## kotoite-type Cd3(BO3)2, carriers: electrons
a model fitted to full electron-phonon transport (PBEsol, on bands fitted to HSE06's) results
optimized power factor S²σ for electron doping (directional mean, model calibrated on full matrix elements): 2.2 μW/(cm K²)

## Al2GeO5 (space group C2/c)
HSE06 results
calculated minimum direct band gap: 6.28 eV
calculated electronic band gap Eg with SOC included: 6.26 eV
density: 4.78 g/cm³
decomposition energy (negative if stable): 33 meV/atom

## CuHgSeBr (space group No. 51), (012)-oriented surface
r2SCAN+rVV10 results
surface energy γ: 0.35 J m-2

## V3O7 (space group No. 5)
r2SCAN results
average volume per atom: 11.0 Å³/atom

## half-Heusler ScPtSb
r2SCAN+rVV10 results
elastic shear modulus: 62 GPa
elastic modulus: 159 GPa

## ScHf7N10 (space group No. 1)
r2SCAN results
average volume per atom: 12.7 Å³/atom

## OsPt3Si2 (space group P-4m2)
r2SCAN results
average volume per atom: 15.2 Å³/atom

## BSe (space group P-3m1)
HSE06 results
calculated bandgap energy: 3.42 eV